Simulation summary

Compound	System	Theory	Remark	Change in the electron barrier on polarization switching (pointing away from the electrode minus toward it) [eV]
a shorted capacitor of polar (Pca21) Hf0.5Zr0.5O2 (001) between Ti-ended TiN(111) electrodes	8 cation planes thick, ordered alloy, rock-salt TiN strained to fit the film, abrupt single-domain model, polarization counted from cubic fluorite, with 1/2 F added for each outermost cation at its top interface, at the top electrode	TASK on r²SCAN+rVV10 geometries	the same calculation in r2SCAN+rVV10 missed its lab check; sensitive to spin; includes any change in the interface's bonding	-0.18
a shorted capacitor of polar (Pca21) Hf0.5Zr0.5O2 (001) between W(110) electrodes	8 cation planes thick, ordered alloy, bcc W strained to fit the film, abrupt single-domain model, polarization counted from cubic fluorite, with Nb in place of the metal of the electrode's first plane at its top interface, at the bottom electrode	PBEsol with a finer k-mesh on r²SCAN+rVV10 geometries	the same calculation in r2SCAN+rVV10 missed its lab check; includes any change in the interface's bonding	-0.53
short-circuited Mo(110)/Hf0.5Zr0.5O2(001)/Mo(110) capacitor with a polar Pca2_1 film	8 cation planes thick, ordered alloy, bcc Mo strained to fit the film, abrupt single-domain model, polarization counted from cubic fluorite, with Ti in place of the metal of the electrode's first plane at its top interface, at the bottom electrode	spin-polarized r²SCAN+rVV10 on geometries relaxed without spin	the same calculation in r2SCAN+rVV10 missed its lab check; a band edge is near the Fermi level in r2SCAN+rVV10, so carriers may spill into the film; electrons in the film probably pin an interface's barrier; includes any change in the interface's bonding	-0.18
a shorted capacitor of polar (Pca21) ZrO2 (001) between W(110) electrodes	8 cation planes thick, bcc W strained to fit the film, abrupt single-domain model, polarization counted from cubic fluorite, with 1/2 O added and 1/2 H added for each outermost cation at its top interface, at the bottom electrode	PBEsol on r²SCAN+rVV10 geometries	the same calculation in r2SCAN+rVV10 missed its lab check; includes any change in the interface's bonding	-0.31
a shorted capacitor of tetragonal (P4mm) PbZr0.5Ti0.5O3 (001) between Rh(001) electrodes	16 cation planes thick, ending in (Zr,Ti)O2 below and PbO above, ordered alloy, fcc Rh strained to fit the film, single domain, at the bottom electrode	PBEsol on r²SCAN+rVV10 geometries	the same calculation in r2SCAN+rVV10 missed its lab check; the electrode is strained by up to 6.0%; an interface reacted; includes any change in the interface's bonding	0.66